Relaxed structures from a DFT study of Zn on Ga's site at the Sb core of the 90° Shockley partial in GaSb (F-43m)

They can include metastable forms and reference structures, such as a clean host or a free molecule. Learned potentials proposed many of the starting structures, and made any amorphous part.

The defect in the dipole's cell (Ga287Sb288Zn, charge -1), relaxed in r2SCAN:
576
Lattice="21.2393 -21.3152 0.0118 23.7565 21.3152 -0.032 0 0 17.3492" pbc="T T T"
Sb 22.112 -18.21 0.015
Ga 24.587 -17.313 0.011
Sb 24.484 -14.655 0.008
Sb 16.969 -14.647 0.013
Ga 19.477 -13.756 0.015
Ga 26.95 -13.722 0.002
Sb 11.88 -11.089 0.018
Sb 19.442 -11.091 0.01
Sb 26.918 -11.08 -0.001
Ga 21.951 -10.209 0.006
Sb 29.426 -7.567 -0.006
Sb 21.984 -7.548 0.007
Ga 24.491 -6.657 0.003
Ga 31.917 -6.704 0.017
Ga 9.303 -6.617 0.017
Ga 16.984 -6.644 0
Sb 31.966 -4.056 0.015
Sb 39.206 -4.098 -0.012
Sb 9.212 -3.953 0.018
Sb 24.611 -3.996 0.002
Ga 4.147 -3.103 0.017
Ga 19.656 -3.107 0
Ga 27.122 -3.098 -0.005
Sb 20.012 -0.459 0.001
Ga 1.229 0.447 0.033
Sb 38.344 3.048 0.016
Sb 22.855 3.104 -0.003
Sb 15.516 3.235 -0.001
Ga 25.38 4.01 -0.003
Ga 40.839 4.003 -0.001
Ga 17.995 4.056 0.001
Sb 33.101 6.603 0.022
Sb 18.066 6.688 0.005
Sb 25.501 6.667 -0.002
Ga 28.025 7.547 0.003
Ga 35.63 7.531 -0.007
Ga 20.55 7.567 -0.003
Sb 13.125 10.183 -0.018
Sb 20.574 10.212 0.003
Sb 28.064 10.211 -0.002
Ga 15.608 11.05 0.025
Ga 23.061 11.109 -0.008
Ga 30.582 11.098 0.012
Sb 23.023 13.763 -0.01
Sb 30.556 13.768 -0.005
Ga 18.056 14.581 -0.013
Ga 25.514 14.656 -0.013
Sb 25.409 17.312 -0.019
Ga 20.401 18.188 -0.012
Sb 3.772 -0.448 0.097
Ga 8.599 0.429 0.077
Ga 33.083 3.906 0.075
Sb 15.585 13.685 0.068
Ga 34.465 -3.265 0.19
Ga 14.948 0.676 0.341
Sb 34.995 -0.691 0.683
Ga 12.659 0.663 1.338
Sb 13.228 -3.857 2.002
Sb 37.583 -0.624 1.961
Sb 11.877 3.154 2.022
Sb 30.625 -11.1 2.143
Ga 13.174 -6.546 2.094
Ga 15.858 -3.043 2.142
Sb 31.11 -0.498 2.123
Ga 26.282 0.46 2.094
Ga 7.026 4.052 2.12
Ga 14.287 4.148 2.132
Ga 9.414 7.589 2.095
Ga 24.118 18.193 2.146
Sb 18.374 -18.206 2.192
Ga 20.859 -17.303 2.185
Sb 20.746 -14.647 2.178
Sb 28.187 -14.624 2.152
Ga 15.656 -13.792 2.182
Ga 23.238 -13.76 2.173
Sb 15.652 -11.103 2.17
Sb 23.199 -11.103 2.171
Ga 33.125 -10.286 2.159
Ga 10.624 -10.159 2.193
Ga 18.175 -10.206 2.18
Ga 25.688 -10.205 2.171
Sb 33.115 -7.661 2.165
Sb 25.715 -7.553 2.169
Sb 10.635 -7.461 2.18
Sb 18.213 -7.533 2.186
Ga 20.741 -6.657 2.178
Ga 28.209 -6.674 2.161
Sb 5.455 -3.967 2.195
Sb 20.866 -3.994 2.184
Sb 28.305 -4.017 2.163
Ga 30.801 -3.155 2.187
Ga 38.004 -3.227 2.164
Ga 23.394 -3.093 2.168
Ga 7.962 -3.019 2.231
Sb 16.413 -0.429 2.243
Sb 23.73 -0.444 2.151
Ga 18.905 0.448 2.202
Ga 42.51 0.45 2.171
Ga 5.082 0.455 2.25
Sb 4.591 3.099 2.169
Sb 19.148 3.103 2.172
Sb 26.639 3.106 2.152
Ga 36.958 3.876 2.191
Ga 21.645 4.002 2.169
Ga 29.212 3.965 2.161
Sb 29.299 6.641 2.162
Sb 36.882 6.58 2.151
Sb 21.763 6.657 2.167
Sb 14.351 6.758 2.168
Ga 31.846 7.502 2.207
Ga 16.846 7.563 2.174
Ga 24.262 7.562 2.166
Sb 16.854 10.195 2.189
Sb 24.304 10.221 2.165
Sb 31.87 10.2 2.178
Ga 19.329 11.093 2.171
Ga 26.81 11.116 2.165
Sb 19.288 13.738 2.173
Sb 26.787 13.778 2.161
Ga 21.763 14.638 2.159
Ga 29.295 14.683 2.167
Sb 21.651 17.285 2.153
Sb 23.777 20.85 2.152
Ga 35.589 -6.808 2.277
Sb 34.303 3.01 2.292
Sb 35.571 -4.181 2.375
Sb 7.675 -0.356 2.414
Ga 33.564 0.439 2.599
Sb 12.669 -0.378 3.87
Ga 12.079 -2.972 4.226
Sb 41.19 -0.473 4.243
Ga 29.878 0.447 4.242
Zn 38.664 0.473 4.197
Ga 10.671 4.107 4.221
Sb 10.654 6.735 4.249
Sb 22.121 -18.209 4.349
Sb 24.477 -14.659 4.342
Sb 16.97 -14.649 4.343
Ga 19.476 -13.759 4.343
Ga 26.954 -13.77 4.336
Sb 19.448 -11.098 4.341
Sb 26.905 -11.123 4.335
Ga 29.386 -10.253 4.319
Ga 14.394 -10.156 4.329
Ga 21.955 -10.215 4.339
Sb 21.99 -7.556 4.339
Sb 29.382 -7.62 4.329
Sb 14.411 -7.462 4.302
Ga 31.882 -6.846 4.333
Ga 24.492 -6.657 4.335
Sb 31.888 -4.231 4.33
Sb 24.611 -4.001 4.331
Ga 19.622 -3.084 4.348
Ga 27.116 -3.107 4.327
Sb 27.388 -0.453 4.303
Ga 1.244 0.451 4.328
Sb 15.436 3.101 4.276
Sb 22.87 3.105 4.333
Sb 38.304 3.068 4.325
Sb 8.204 3.227 4.323
Ga 17.922 3.985 4.334
Ga 25.397 4.006 4.324
Ga 40.798 4.004 4.308
Sb 18.035 6.639 4.341
Sb 25.517 6.67 4.327
Ga 20.524 7.534 4.334
Ga 35.634 7.511 4.336
Ga 13.126 7.602 4.335
Ga 28.042 7.561 4.326
Sb 13.119 10.224 4.34
Sb 20.56 10.185 4.333
Sb 28.09 10.234 4.327
Ga 23.046 11.094 4.334
Ga 30.613 11.145 4.337
Sb 23.01 13.748 4.33
Sb 30.621 13.834 4.328
Ga 18.051 14.623 4.346
Ga 25.499 14.642 4.326
Sb 25.384 17.297 4.319
Ga 20.418 18.222 4.314
Ga 24.595 -17.309 4.35
Sb 11.881 -11.103 4.354
Ga 16.958 -6.606 4.353
Ga 9.388 -6.496 4.358
Sb 39.216 -4.05 4.363
Sb 17.047 -3.933 4.363
Sb 9.413 -3.786 4.359
Ga 4.112 -3.117 4.351
Sb 3.756 -0.458 4.351
Sb 19.991 -0.438 4.423
Ga 15.154 0.43 4.391
Ga 22.541 0.455 4.359
Sb 30.441 3.062 4.357
Sb 33.097 6.588 4.406
Ga 15.619 11.038 4.366
Sb 15.606 13.663 4.407
Ga 34.298 -3.283 4.54
Ga 33.07 3.887 4.47
Ga 8.789 0.66 4.689
Sb 33.817 -0.688 5.066
Ga 11.071 0.652 5.692
Sb 31.162 -0.669 6.259
Sb 37.692 -0.487 6.4
Ga 42.481 0.433 6.386
Sb 11.818 3.141 6.369
Ga 9.425 7.573 6.438
Sb 18.346 -18.218 6.5
Ga 20.839 -17.317 6.513
Sb 20.734 -14.657 6.514
Sb 28.185 -14.615 6.52
Ga 23.229 -13.772 6.514
Ga 15.702 -13.741 6.507
Sb 15.674 -11.07 6.495
Sb 23.188 -11.114 6.511
Sb 30.63 -11.105 6.485
Ga 33.116 -10.25 6.52
Ga 10.625 -10.164 6.523
Ga 18.195 -10.195 6.507
Ga 25.677 -10.222 6.501
Sb 25.698 -7.571 6.506
Sb 33.11 -7.625 6.529
Sb 10.634 -7.468 6.523
Sb 18.231 -7.533 6.503
Ga 20.755 -6.657 6.506
Ga 28.191 -6.71 6.5
Ga 13.17 -6.55 6.493
Sb 28.258 -4.066 6.503
Sb 5.428 -4.003 6.509
Sb 20.88 -3.999 6.501
Sb 13.217 -3.859 6.482
Ga 30.748 -3.269 6.478
Ga 23.407 -3.099 6.502
Ga 37.961 -3.134 6.519
Ga 7.922 -3.048 6.507
Sb 23.755 -0.452 6.515
Ga 26.263 0.478 6.493
Sb 4.591 3.112 6.509
Sb 19.125 3.092 6.507
Sb 26.62 3.121 6.503
Ga 14.303 4.005 6.461
Ga 21.636 3.988 6.498
Ga 29.173 4.003 6.495
Ga 37.054 4 6.499
Ga 7.037 4.065 6.519
Sb 21.757 6.649 6.501
Sb 14.329 6.654 6.482
Sb 29.284 6.668 6.505
Sb 36.947 6.665 6.507
Ga 16.815 7.527 6.509
Ga 24.261 7.547 6.497
Ga 31.824 7.542 6.54
Sb 16.842 10.167 6.531
Sb 24.301 10.206 6.498
Sb 31.862 10.225 6.515
Ga 19.324 11.064 6.501
Ga 26.807 11.096 6.497
Sb 19.296 13.708 6.496
Sb 26.775 13.757 6.492
Ga 21.761 14.645 6.497
Ga 29.28 14.654 6.491
Sb 21.654 17.298 6.485
Ga 24.123 18.205 6.488
Sb 23.797 20.866 6.467
Ga 35.596 -6.796 6.579
Sb 35.575 -4.168 6.647
Ga 15.811 -3.003 6.555
Sb 7.334 -0.433 6.612
Ga 4.853 0.45 6.558
Ga 18.676 0.452 6.582
Sb 34.536 3.052 6.637
Sb 16.073 -0.344 6.738
Ga 35.279 0.477 6.949
Sb 11.071 -0.41 8.202
Ga 30.144 0.449 8.54
Ga 38.884 0.414 8.537
Sb 14.445 -7.513 8.64
Ga 11.711 -3.002 8.552
Sb 27.555 -0.456 8.595
Sb 41.382 -0.464 8.616
Sb 30.479 3.091 8.635
Ga 10.684 4.087 8.557
Sb 10.646 6.713 8.606
Ga 13.13 7.556 8.647
Sb 22.113 -18.21 8.684
Ga 24.588 -17.313 8.684
Sb 24.484 -14.655 8.681
Sb 16.969 -14.646 8.681
Ga 19.478 -13.755 8.685
Ga 26.951 -13.721 8.676
Sb 11.88 -11.09 8.698
Sb 19.442 -11.091 8.683
Sb 26.919 -11.079 8.673
Ga 14.406 -10.191 8.668
Ga 21.951 -10.208 8.68
Ga 29.41 -10.21 8.653
Sb 29.428 -7.565 8.669
Sb 21.984 -7.547 8.681
Ga 24.492 -6.657 8.677
Ga 31.919 -6.701 8.69
Ga 9.303 -6.617 8.692
Ga 16.984 -6.644 8.675
Sb 31.97 -4.051 8.69
Sb 39.206 -4.102 8.652
Sb 9.212 -3.953 8.693
Sb 17.105 -3.983 8.669
Sb 24.612 -3.995 8.676
Ga 4.146 -3.103 8.693
Ga 19.656 -3.106 8.675
Ga 27.123 -3.097 8.668
Sb 20.012 -0.459 8.676
Ga 1.226 0.446 8.707
Ga 22.525 0.457 8.658
Sb 8.267 3.108 8.657
Sb 22.855 3.104 8.672
Sb 38.342 3.054 8.666
Sb 15.517 3.235 8.673
Ga 33.085 3.905 8.736
Ga 25.38 4.01 8.671
Ga 40.84 4.004 8.655
Ga 17.995 4.056 8.675
Sb 33.101 6.602 8.697
Sb 18.066 6.688 8.679
Sb 25.501 6.667 8.672
Ga 28.025 7.547 8.676
Ga 35.63 7.53 8.669
Ga 20.55 7.567 8.671
Sb 13.124 10.183 8.656
Sb 20.574 10.212 8.675
Sb 28.064 10.211 8.673
Ga 15.608 11.049 8.699
Ga 23.061 11.109 8.667
Ga 30.582 11.098 8.686
Sb 15.584 13.684 8.74
Sb 23.022 13.763 8.665
Sb 30.556 13.768 8.67
Ga 18.056 14.578 8.66
Ga 25.514 14.656 8.663
Sb 25.409 17.313 8.655
Ga 20.4 18.187 8.655
Sb 3.77 -0.448 8.775
Ga 8.599 0.43 8.752
Ga 34.472 -3.259 8.862
Ga 14.948 0.676 9.015
Sb 34.986 -0.681 9.376
Ga 12.659 0.663 10.012
Sb 37.622 -0.657 10.596
Sb 13.228 -3.858 10.677
Sb 11.877 3.154 10.696
Sb 18.382 -18.197 10.849
Sb 20.748 -14.645 10.85
Sb 28.187 -14.624 10.827
Ga 23.24 -13.759 10.847
Sb 15.651 -11.109 10.845
Sb 23.199 -11.103 10.845
Sb 30.625 -11.1 10.818
Ga 33.125 -10.287 10.833
Ga 25.688 -10.205 10.845
Sb 33.115 -7.662 10.839
Sb 25.715 -7.553 10.844
Ga 28.209 -6.674 10.835
Ga 13.174 -6.546 10.769
Sb 28.304 -4.017 10.837
Ga 38.008 -3.271 10.842
Ga 23.393 -3.094 10.842
Ga 15.858 -3.044 10.816
Sb 31.105 -0.497 10.796
Sb 23.73 -0.444 10.825
Ga 26.282 0.459 10.766
Ga 42.505 0.465 10.807
Sb 4.591 3.099 10.843
Sb 19.148 3.103 10.847
Sb 26.639 3.106 10.826
Ga 36.943 3.855 10.833
Ga 21.645 4.001 10.843
Ga 29.212 3.965 10.834
Ga 7.027 4.052 10.795
Ga 14.287 4.148 10.807
Sb 29.298 6.641 10.836
Sb 36.884 6.567 10.829
Sb 21.763 6.657 10.841
Sb 14.351 6.757 10.842
Ga 9.414 7.589 10.77
Ga 16.846 7.562 10.848
Ga 24.262 7.562 10.841
Sb 24.304 10.221 10.84
Ga 19.331 11.088 10.845
Ga 26.81 11.116 10.839
Sb 19.291 13.732 10.844
Sb 26.787 13.778 10.835
Ga 21.763 14.638 10.835
Ga 29.295 14.683 10.842
Sb 21.65 17.289 10.823
Ga 24.119 18.193 10.822
Sb 23.771 20.851 10.832
Ga 20.871 -17.299 10.855
Ga 15.658 -13.8 10.851
Ga 10.623 -10.158 10.869
Ga 18.175 -10.21 10.854
Sb 10.635 -7.461 10.856
Sb 18.212 -7.535 10.861
Ga 20.74 -6.659 10.852
Sb 5.456 -3.967 10.87
Sb 20.866 -3.995 10.858
Ga 30.799 -3.155 10.861
Ga 7.963 -3.019 10.905
Sb 16.414 -0.429 10.918
Ga 18.905 0.447 10.877
Ga 5.082 0.456 10.925
Ga 31.845 7.503 10.879
Sb 16.855 10.193 10.862
Sb 31.87 10.2 10.853
Ga 35.59 -6.815 10.95
Sb 34.291 3.007 10.965
Sb 35.563 -4.186 11.05
Sb 7.674 -0.356 11.089
Ga 33.554 0.438 11.289
Sb 12.67 -0.378 12.545
Ga 12.08 -2.972 12.9
Sb 41.225 -0.465 12.92
Ga 29.874 0.447 12.917
Ga 38.647 0.446 12.874
Ga 10.671 4.107 12.895
Sb 10.654 6.735 12.923
Sb 22.123 -18.206 13.024
Ga 24.598 -17.308 13.025
Sb 16.967 -14.656 13.017
Sb 24.477 -14.658 13.017
Ga 19.479 -13.766 13.018
Ga 26.955 -13.77 13.01
Sb 11.882 -11.107 13.029
Sb 19.445 -11.103 13.016
Sb 26.905 -11.123 13.009
Ga 29.386 -10.254 12.993
Ga 14.395 -10.16 13.004
Ga 21.953 -10.218 13.014
Sb 21.988 -7.558 13.013
Sb 29.381 -7.621 13.004
Sb 14.411 -7.464 12.977
Ga 31.881 -6.849 13.007
Ga 24.49 -6.658 13.01
Ga 16.958 -6.607 13.027
Ga 9.388 -6.494 13.032
Sb 31.882 -4.233 13.005
Sb 39.216 -4.073 13.039
Sb 24.609 -4.002 13.005
Sb 17.047 -3.934 13.037
Sb 9.413 -3.785 13.033
Ga 4.113 -3.117 13.026
Ga 19.621 -3.085 13.023
Ga 27.114 -3.108 13.001
Sb 3.754 -0.458 13.026
Sb 27.385 -0.454 12.978
Ga 1.242 0.455 13.003
Ga 22.541 0.454 13.033
Sb 15.436 3.101 12.951
Sb 22.869 3.105 13.008
Sb 30.438 3.063 13.032
Sb 38.317 3.093 12.994
Sb 8.204 3.227 12.998
Ga 17.922 3.985 13.009
Ga 25.397 4.005 12.998
Ga 40.841 3.997 12.982
Sb 18.035 6.638 13.015
Sb 25.517 6.67 13.002
Ga 20.524 7.532 13.008
Ga 35.633 7.506 13.01
Ga 13.127 7.6 13.009
Ga 28.041 7.56 13.001
Sb 13.118 10.222 13.014
Sb 20.561 10.183 13.008
Sb 28.089 10.234 13.002
Ga 15.62 11.032 13.041
Ga 23.046 11.093 13.009
Ga 30.613 11.145 13.011
Sb 23.01 13.749 13.005
Sb 30.621 13.834 13.002
Ga 18.055 14.597 13.023
Ga 25.501 14.642 13.001
Sb 25.385 17.297 12.993
Ga 20.409 18.199 12.989
Sb 19.991 -0.439 13.097
Ga 15.154 0.43 13.065
Ga 33.064 3.894 13.142
Sb 33.094 6.592 13.08
Sb 15.604 13.657 13.082
Ga 34.293 -3.29 13.216
Ga 8.79 0.661 13.363
Sb 33.801 -0.696 13.741
Ga 11.072 0.652 14.366
Sb 31.151 -0.672 14.938
Sb 11.818 3.141 15.044
Sb 37.671 -0.505 15.108
Ga 42.48 0.448 15.105
Ga 14.303 4.005 15.136
Ga 9.425 7.573 15.113
Sb 23.795 20.867 15.139
Sb 18.354 -18.21 15.191
Ga 20.851 -17.315 15.192
Sb 20.735 -14.656 15.192
Sb 28.185 -14.615 15.194
Ga 23.23 -13.772 15.189
Ga 15.704 -13.748 15.188
Sb 15.674 -11.075 15.169
Sb 23.187 -11.115 15.187
Sb 30.63 -11.106 15.159
Ga 33.116 -10.251 15.195
Ga 10.624 -10.163 15.195
Ga 18.195 -10.199 15.183
Ga 25.677 -10.222 15.176
Sb 25.696 -7.573 15.18
Sb 33.11 -7.626 15.204
Sb 10.634 -7.467 15.196
Sb 18.23 -7.535 15.177
Ga 20.754 -6.658 15.18
Ga 28.189 -6.712 15.175
Ga 13.17 -6.551 15.167
Sb 28.253 -4.069 15.177
Sb 5.429 -4.003 15.183
Sb 20.879 -4 15.176
Sb 13.217 -3.859 15.156
Ga 30.743 -3.273 15.155
Ga 37.966 -3.168 15.19
Ga 23.406 -3.1 15.177
Ga 7.923 -3.047 15.181
Ga 15.811 -3.004 15.229
Sb 23.754 -0.453 15.19
Ga 4.855 0.451 15.231
Ga 26.262 0.477 15.169
Sb 4.591 3.113 15.184
Sb 19.125 3.092 15.181
Sb 26.619 3.12 15.178
Ga 21.636 3.988 15.173
Ga 29.172 4.003 15.172
Ga 37.049 3.983 15.211
Ga 7.038 4.065 15.194
Sb 21.757 6.648 15.176
Sb 14.329 6.654 15.157
Sb 29.283 6.668 15.18
Sb 36.95 6.654 15.178
Ga 16.816 7.526 15.185
Ga 24.261 7.546 15.171
Ga 31.821 7.543 15.216
Sb 16.843 10.166 15.207
Sb 24.301 10.205 15.173
Sb 31.861 10.226 15.189
Ga 19.326 11.059 15.177
Ga 26.807 11.096 15.171
Sb 19.298 13.703 15.176
Sb 26.776 13.757 15.167
Ga 21.762 14.645 15.171
Ga 29.28 14.653 15.165
Sb 21.654 17.302 15.166
Ga 24.125 18.205 15.162
Ga 35.597 -6.801 15.255
Sb 35.569 -4.173 15.324
Sb 7.336 -0.433 15.285
Ga 18.676 0.452 15.256
Sb 34.524 3.059 15.311
Sb 16.073 -0.344 15.413
Ga 35.242 0.484 15.617
Sb 11.072 -0.41 16.875
Ga 11.711 -3.002 17.226
Ga 30.14 0.448 17.222
Ga 10.684 4.087 17.232
Ga 14.406 -10.191 17.342
Ga 29.409 -10.211 17.328
Sb 14.445 -7.513 17.313
Sb 17.106 -3.983 17.343
Sb 27.553 -0.457 17.271
Sb 41.377 -0.464 17.316
Ga 38.876 0.403 17.26
Ga 22.525 0.457 17.333
Sb 8.267 3.108 17.332
Sb 30.477 3.091 17.311
Sb 10.646 6.714 17.281
Ga 13.13 7.557 17.322
